DFT results

- gas-phase product complex of the ligand metathesis Co(acac)2 + SiH$_{2}$I$_{2}$ → Co(acac)I + SiH$_{2}$IOC(CH$_{3}$)(CHC(CH$_{3}$)(O)), quartet; acac: acetylacetonate: PBE0-D3(BJ)//ωB97X-D3(BJ) (remark: not checked against measurements) enthalpy at 298 K relative to the separated reactants -85.7 kJ/mol
- one P atom on free-standing monolayer h-BN with a six-atom hole (one ring) whose 6 rim atoms each carry one H: r2SCAN+rVV10 (remark: barely checked against measurements; a lower state that displaces an atom of the sheet isn't counted) binding energy (at its deepest site, against the free atom, positive if bound) 0.41 eV, energy relative to an adatom on the pristine sheet (at its deepest site) -0.27 eV
- monoclinic zirconium dioxide (P2$_{1}$/c, #14), Ti$_{Zr}$–Mg$_{Zr}$ complex, spin-1/2 center with charge -1 and roughly C1 symmetry: r2SCAN on HSE06 geometries (remark: this charge is never the stable one) net spin on all the Mg atoms 0.00 electrons, net spin on all the O atoms 1.04 electrons, net spin on all the Ti atoms 0.00 electrons, net spin on all the Zr atoms -0.04 electrons
- ruthenium monosilicide (RuSi) (Pm-3m, #221), free-standing (100) slab, 3.06 nm thick,, 21 atomic planes, both outermost planes Si, [010] transport at 300 K: PBEsol + non-self-consistent spin-orbit coupling on rescaled r2SCAN geometries (remark: not checked against measurements) ballistic conductance per width (Fermi level shifted by -0.2 eV) 20.9 G₀/nm, ballistic conductance per width (Fermi level shifted by -0.1 eV) 20.2 G₀/nm, ballistic conductance per width (Fermi level shifted by +0.1 eV) 17.8 G₀/nm, ballistic conductance per width (Fermi level shifted by +0.2 eV) 17.3 G₀/nm
- amorphous Ga-Zn oxide (Ga:Zn = 2:1), O atom (bonded to 2 Ga and 1 Zn; to 3 Ga without the defect; 2.54 Å from the defect) at interstitial H (charge +1; as a hydroxyl; nearest metals Ga at 2.4 Å, Zn at 2.5 Å, Zn at 2.6 Å, Ga at 2.7 Å and Ga at 3.0 Å): LAK on r2SCAN geometries (remark: such values missed their lab check; a learned potential made the glass; includes a lasting rearrangement of the glass) quadrupole coupling C_Q of ¹⁷O 4.84 MHz
- breaking of the gallium–oxygen bond by H$_{3}$PO$_{4}$ in water in the Ga(OH)$_{2}$(H$_{2}$O)–OZn(OH)(H$_{2}$O)$_{2}$ cluster model of indium, gallium, zinc or tin oxide (for example IGZO or ITO), with 3 extra water molecules treated explicitly, 1 mol L⁻¹ etchant, direct pathway involving no adduct: LC-ωPBE-D3(BJ)/SMD//B3LYP-D4 (remark: this method missed its lab check; another path, with a much lower barrier, may be taken instead; the metal has fewer neighbors than in many solids, so may react far more easily than its film; the metal may hold too few waters; ωB97M-V's barriers on metals are below measured ones; forms with a further bridge, which can be much lower, were left out) Gibbs energy barrier at 25 °C (largest rise from the reactants or any minimum reached first) 41.6 kJ/mol, log10 of the Eyring rate per bond in s⁻¹ (25 °C, 1 mol/L of etchant) 5.5
- SnO$_{2}$(110) (rutile, fluorinated, F coverage 9.3 nm⁻²), reaction Sn* + 4 F* + 3 Htfac(g) → Sn vacancy + SnF(tfac)3(g) + 3 HF(g) (tfac = trifluoroacetylacetonate) at a top Sn atom (originally bonded to 5 O and 1 F), simulation cell with a 1.29 nm² cross-section parallel to the surface: rev-vdW-DF2//r2SCAN+rVV10 (remark: r2SCAN+rVV10 missed its lab check on which materials etch; sensitive to the slab's thickness) overall reaction energy per atom removed 4.59 eV
- Al vacancy near the pseudomorphic Al$_{0.5}$Ga$_{0.5}$N/GaN(0001) interface, 6.0 Å into Al$_{0.5}$Ga$_{0.5}$N from interface 2, N-face GaN (000-1) / Al$_{0.5}$Ga$_{0.5}$N, 4-fold N coordination: hybrid DFT (HSE06) (remark: one site in one model; a broken-symmetry spin state) net spin moment (charge state +1) 0.00 μB, shortest distance across the vacancy, N-N (charge state +1) 3.54 Å, largest Hirshfeld spin of one atom, on N (charge state +1) 0.76 μB
- H abstraction step Ir(N,N′-dimethylacetamidinate)(CO)$_{2}$* → Ir(CH$_{3}$NC(CH$_{3}$)NCH$_{2}$)(CO)$_{2}$* + H* on iridium(111) at an O precoverage of 7.4 nm⁻², 1.61 nm² cell, Me-amd: N,N'-dimethylacetamidinate: optB88-vdW//rev-vdW-DF2 (remark: the same calculation in rev-vdW-DF2 missed its lab check on clean surfaces' barriers) activation barrier from the adsorbed reactant 0.65 eV, energy of the transition state relative to the gas-phase reactant -1.60 eV, energy of the transition state less that on the clean surface, both relative to the gas 1.24 eV
- CuAu-type InGaAs$_{2}$, Sn$_{In}$–C$_{As}$ complex, In and Ga in alternate (001) planes (the real alloy is mostly random), charge 0, Cs symmetry, local vibrational mode: the 3rd highest of 3, mainly a stretch of In-C: DFT (r2SCAN) harmonic wavenumber 503 cm-1, harmonic wavenumber (64-site cell, one k-point) 490 cm-1, harmonic wavenumber (¹³C in place of ¹²C at the defect's C) 484 cm-1
- amorphous In-Ga-Zn-O (In:Ga:Zn = 4:1:1), O atom (bonded to 3 In and 1 Ga; 3.22 Å from the defect) at an O vacancy (charge +2; the missing O was bonded to 4 In; nearest metals In at 2.2 Å, In at 2.5 Å, In at 2.5 Å, In at 2.6 Å and In at 3.1 Å): DFT (r2SCAN) (remark: not checked against measurements; a learned potential made the glass; without the cell's charged background, about 0.2 eV higher per unit of positive charge; with the core hole its sign may differ) initial-state O 1s binding-energy shift (relative to its element's mean in the defect-free film) 0.55 eV, initial-state O 1s binding-energy shift (relative to the same atom without the defect) 0.15 eV
- (101) surface of α-cristobalite SiO$_{2}$ with a single-silanol density of 4.9 nm⁻², C atom (in C3H9NSi; bonded to 3 H and N; one of 2 alike) of the adsorbed product of the step O-SiMe2(NMe2)* + H → O-SiMe(NMe2)* + CH4 (earlier: SiMe2(NMe2)2 binds at O-H and loses NMe2 as HNMe2), coverage = 0.61/nm2: PBEsol ΔSCF on r2SCAN+rVV10 geometries (remark: not checked against measurements; the product may have lower forms) core-level C 1s binding-energy shift (relative to C bonded to 3 H and N in gaseous SiMe2(NMe2)2) 0.16 eV
- solid Fe(C5Me5)(C4H4N) (C4H4N has SMILES c1cc[n-]c1), ordered model of a disordered molecular solid, P21/c symmetry, primitive-cell Z = 4: r2SCAN+rVV10//rev-vdW-DF2 (remark: the same calculation in rev-vdW-DF2 missed its lab check on differences between like compounds; melting and decomposition are ignored) log10 of the vapor pressure in Pa (25 °C) -1.4, log10 of the vapor pressure in Pa (50 °C) 0.0, log10 of the vapor pressure in Pa (100 °C) 2.1, log10 of the vapor pressure in Pa (150 °C) 3.7, sublimation temperature at a vapor pressure of 1 Torr 374 K
- layered hexagonal (held flat) Al0.75Sc0.25N with Zn on 2.08% of the cation sites and Hf on 2.08% of the cation sites, stress-free, one quasi-random Al34Sc12HfZnN48 cell: HSE06 on r2SCAN+rVV10 geometries (remark: this method missed its lab check) calculated band gap (counting any defect levels) 3.09 eV
- silicon (Si) (Fd-3m, #227), ordered alloy with Se substituting for 1 of 16 Si atoms, electrically neutral R3m cell of Si$_{15}$Se, tensile test along [111], fully relaxed apart from the imposed strain: DFT (r2SCAN) (remark: the cell distorts with no load, and only one orientation of that was followed; a metastable form, as the cell has a lower one with no load) transverse strain (perpendicular to the load and to [1-10], at 15% tensile strain) -2.0 %, transverse strain (perpendicular to the load and to [1-10], at 16.3% tensile strain) -2.0 %, transverse strain (perpendicular to the load and to [1-10], at 17.5% tensile strain) -2.0 %, transverse strain (perpendicular to the load and to [1-10], at 18.1% tensile strain) -2.0 %, transverse strain (perpendicular to the load and to [1-10], at 18.8% tensile strain) -1.9 %, transverse strain (perpendicular to the load and to [1-10], at 20% tensile strain) -1.8 %
- gaseous Nb(iPr)Cl4, name: tetrachloro(isopropyl)niobium: ωB97M-V//ωB97X-D3(BJ) (remark: not checked against measurements) vertical ionization energy 9.85 eV, adiabatic ionization energy 8.44 eV, vertical electron affinity 2.49 eV, adiabatic electron affinity 2.90 eV, anion vertical detachment energy 3.13 eV
- bare, distorted (100) surface of cubic TaN, Cl atom (bonded to Ta of the surface; one of 3 alike) of reacted SnCl4 (split into Cl2Sn (on Ta) and 2 × Cl (on Ta)), coverage = 0.65/nm2: r2SCAN ΔSCF on r2SCAN+rVV10 geometries (remark: its lab check passed, but had no case like this; the thin slab distorts; the surface is metastable, as it has a lower form; the slab is probably too thin, so it may be 0.4 eV off; other products may be lower) core-level Cl 2p3/2 binding energy (from the Fermi level, calibrated to one measured line) 198.55 eV
- amorphous In-Ga-Zn oxide (In:Ga:Zn = 2:1:3), In atom (bonded to 5 O; 2.28 Å from the defect) at an O vacancy (charge +2; the missing O was bonded to 3 In and 1 Zn; nearest metals In at 2.3 Å, In at 2.3 Å, In at 2.4 Å, Zn at 2.8 Å and Zn at 3.3 Å): HSE06 on r2SCAN geometries (remark: such values missed their lab check, which had only other elements; a learned potential made the glass) quadrupole coupling C_Q of ¹¹⁵In 310 MHz
- amorphous In-Ga-Zn-O (In:Ga:Zn = 1:3:6), O atom (bonded to 3 Ga; 3.99 Å from the defect) at interstitial H (charge -1; as a hydroxyl; nearest metals Zn at 2.4 Å, Ga at 2.4 Å, Zn at 2.5 Å, Zn at 2.6 Å and Ga at 2.6 Å): DFT (r2SCAN) (remark: not checked against measurements; a learned potential made the glass; metals trap two of the electrons, and in HSE06 such forms are almost never as stable as charge +1; includes a lasting rearrangement of the glass; without the cell's charged background, about 0.2 eV higher per unit of positive charge; with the core hole its sign may differ) initial-state O 1s binding-energy shift (relative to its element's mean in the defect-free film) 0.56 eV, initial-state O 1s binding-energy shift (relative to the same atom without the defect) 0.03 eV
- interstitially incorporated Ti close to where the SiO$_{2}$ film meets the Si(001) substrate in model 2, 1.0 Å into the Si from interface 1, bonded to 3 O + 1 Si at charge +2, bonded to 3 O + 1 Si at charge -1: DFT (r2SCAN) (remark: one site in one model) effective correlation energy U (charge 0) 0.31 eV
- shorted metal-ferroelectric-metal structure of Pca2_1 ZrO$_{2}$(111) with Ru(0001) as top and bottom electrodes, 6 cation planes thick, hcp Ru strained to fit the film, abrupt single-domain model, polarization counted from cubic fluorite, with 1/2 F added for each outermost cation at its top interface, polarized toward the top interface: RPBE on r2SCAN+rVV10 geometries (remark: not checked against measurements; rough, as the potential in the film isn't linear; the film became distorted at an interface) out-of-plane electric field in the film (negative if it opposes the polarization) 1.2 MV/cm
- titanium mononitride (TiN) (Fm-3m, #225), close-packed step with a square microfacet (A-step) on the Ti termination of the (111) surface, single-layer unreconstructed step on the (223) vicinal, terrace width 12.0 Å, second most stable termination in PBEsol at mid-range chemical potentials, lowest-CN site Ti (CN = 3), ΔN_N = +0.33 per period relative to the stoichiometric crystal and terraces: DFT (PBEsol) (remark: the same calculation in r2SCAN+rVV10 missed its lab check; the unreconstructed terrace may be unstable against steps) step formation energy per period (chemical potentials midway between the pure elements' limits) -393 meV, step formation energy per length (chemical potentials midway between the pure elements' limits) -131.9 meV/Å, step formation energy per period (Ti-rich, at pure Ti's chemical potential) 255 meV, step formation energy per period (N-rich, at pure N's chemical potential) -1040 meV
- one Hf atom on a free-standing 1H-NbS$_{2}$ monolayer with a top-bottom S vacancy pair at the closest possible separation, TS for passing through the sheet: rev-vdW-DF2 deformation energy of the sheet 2.68 eV
- 4H-silicon carbide, Cu$_{Si}$ center, polytype: 4H, site: Si (hexagonal), charge: -2, unpaired electrons: 1: DFT (PBEsol) (remark: rough, as its electronic state depends on the k-points; sensitive to a small gap between the defect's levels) stretching force constant between Cu and C (the 3 nearest C) 5.6 eV/Å², stretching force constant between Cu and C (the 4th nearest C) 5.3 eV/Å²
- amorphous ternary oxide containing indium and gallium in a mole ratio of 2 to 1, O atom (bonded to 1 In and 2 Ga; 3.35 Å from the defect) at interstitial H (charge +1; as a hydroxyl; nearest metals Ga at 2.6 Å, In at 2.7 Å, In at 2.8 Å, In at 2.8 Å and Ga at 3.1 Å): DFT (r2SCAN) (remark: not checked against measurements; a learned potential made the glass; without the cell's charged background, about 0.2 eV higher per unit of positive charge; with the core hole its sign may differ) initial-state O 1s binding-energy shift (relative to its element's mean in the defect-free film) -0.27 eV, initial-state O 1s binding-energy shift (relative to the same atom without the defect) 0.31 eV
- Hf–N bond cleavage in HfF$_{3}$-NHHf(OH)$_{3}$ (a cluster model of an oxidized hafnium nitride surface) by HF in aqueous solution, extra explicit waters: 3, etchant: 1 M, path: new group binds to the metal first: ωB97M-V/C-PCM//B3LYP-D4 (remark: this method missed its lab check; the metal has fewer neighbors than in many solids, so may react far more easily than its film; the metal may hold too few waters; ωB97M-V's barriers on metals are below measured ones; forms with a further bridge, which can be much lower, were left out) Gibbs energy barrier at 25 °C (largest rise from the reactants or any minimum reached first) 81.5 kJ/mol, log10 of the Eyring rate per bond in s⁻¹ (25 °C, 1 mol/L of etchant) -1.5
- ferroelectric orthorhombic hafnia, V$_{O}$–Y$_{Hf}$ complex, charge +2, spin 1/2, on the O site with 3 Hf at a mean 2.10 Å, about C1 symmetry, nucleus: Hf with 7 O at 2.01 to 2.25 Å, 3.09 Å from the atom with the most spin: r2SCAN on HSE06 geometries (remark: the electron may be partly the host's own) net spin on the atom (in its Voronoi cell) -0.006 electrons
- F_O in amorphous In-Ga-Zn-O (In:Ga:Zn = 4:2:3), original O-site coordination: 1 Zn + 3 In at 1.94, 2.12, 2.24 and 2.28 Å, respectively: HSE06 (relaxed in HSE06) (remark: a learned potential made the glass; not checked against measurements; one site in one model) Fermi level, counted upwards from the conduction band minimum, at which the ion takes two electrons and parts into a neutral O vacancy and a distant ion (charge +1) 0.47 eV
- amorphous In-Ga-Zn-O (In:Ga:Zn = 2:3:1), O atom (bonded to 2 In and 1 Ga; 3.05 Å from the defect) at an O vacancy (charge +2; the missing O was bonded to 3 In; nearest metals In at 2.2 Å, In at 2.4 Å, In at 2.7 Å, Ga at 2.8 Å and Zn at 3.3 Å): DFT (r2SCAN) (remark: such values missed their lab check; a learned potential made the glass) quadrupole coupling C_Q of ¹⁷O 6.43 MHz, field-gradient asymmetry η 0.33
- Si$_{3}$H$_{8}$* → SiH$_{3}$SiH$_{2}$SiH$_{2}$* + H* on the Si-terminated tetragonal WSi$_{2}$(112) surface with 4.0 N(CH$_{3}$)$_{2}$/nm² preadsorbed, 1.24 nm² of surface per periodic cell: rev-vdW-DF2 Si-H distance in the transition state (breaking bond) 1.65 Å, magnitude of the transition state's imaginary frequency (rigid slab) 229 cm-1, net Bader charge on the adsorbate in the transition state -0.25 e, zero-point correction to the forward barrier -0.07 eV
- β-Si3N4(0001) with 6.0 NH2 and 6.0 NH per nm², C atom (in C12H29N3Ta; bonded to 3 H and C; one of 7 alike) of the adsorbed product of the step N-H* + Ta(NtBu)(NEt2)3 → N-Ta(NtBu)(NEt2)2* + HNEt2, coverage 0.67 per nm²: HSE06 ΔSCF on r2SCAN+rVV10 geometries (remark: its lab check passed, but had no case like this; the product may have lower forms) core-level C 1s binding energy (from the vacuum level of the adsorbate-free surface, calibrated to one measured line) 289.03 eV
- atomic F on the ferromagnetic Ni(111) surface, the most weakly bound atom of an adsorbed layer of 10.5 F atoms/nm² (5 per cell), with the others left on the surface, most stable site: rev-vdW-DF2 vibrational frequency of F in the fixed host (lowest of three modes) 227 cm⁻¹, vibrational frequency of F in the fixed host (middle of three modes) 261 cm⁻¹, vibrational frequency of F in the fixed host (highest of three modes) 361 cm⁻¹